[r²SCAN] trigonal tungsten semicarbide (P3̄1m), platinum diffusion via vacancies, on the W sublattice, in a pair with one W vacancy (remark: not checked against measurements; activation energies built on it missed their lab check): migration barrier (in all three dimensions) = 2.89 eV
[r²SCAN] diffusion of the N vacancy along the Σ5 (210)[001] symmetric tilt grain boundary in rock-salt TiN (remark: not checked against measurements): migration barrier (along [001]) = 2.48 eV, migration barrier (along [1-20]) = 2.60 eV, migration barrier in the easiest direction minus the bulk's = -1.30 eV, migration barrier in the easiest direction minus the bulk's, plus the segregation energy = -1.31 eV
[PBEsol on r2SCAN geometries] cubic hafnium monocarbide (Fm3̄m), Naᵢ migration (remark: not checked against measurements): migration barrier (in all three dimensions) = 1.19 eV, solution energy at the highest saddle (against bulk Na) = 10.17 eV
[PBEsol on r2SCAN geometries] orthorhombic titanium monosilicide (Pnma), Rhᵢ migration, b < c < a (remark: not checked against measurements): migration barrier (along [010]) = 1.43 eV, migration barrier (in all three dimensions) = 1.59 eV, solution energy at the highest saddle (against bulk Rh) = 4.09 eV
[optB86b-vdW on r2SCAN geometries] cubic zirconium mononitride (Fm3̄m), Nbᵢ migration (remark: not checked against measurements): migration barrier (in all three dimensions) = 1.12 eV, solution energy at the highest saddle (against bulk Nb) = 11.24 eV
[r²SCAN] diffusion of the pair of substitutional C and a vacancy on Si sites along the (101) twin boundary in MnP-type NiSi (remark: not checked against measurements): migration barrier (along [010]) = 0.88 eV, migration barrier (along [-101]) = 1.55 eV, migration barrier in the easiest direction minus the bulk's = 0.04 eV, migration barrier in the easiest direction minus the bulk's, plus the segregation energy = -0.20 eV
[optB86b-vdW on r2SCAN geometries] cubic purple gold (Fm3̄m), magnesium diffusion via vacancies, on the Al sublattice, in a pair with one Al vacancy (remark: not checked against measurements; activation energies built on it missed their lab check): migration barrier (in all three dimensions) = 0.98 eV, top of the highest hop in which the guest moves (above the lowest guest-vacancy pair) = 0.64 eV
[HSE] gallium(III) phosphide, Znᵢ migration, path: the lowest for long-range travel, charge 0 (remark: not checked against measurements): migration barrier = 1.17 eV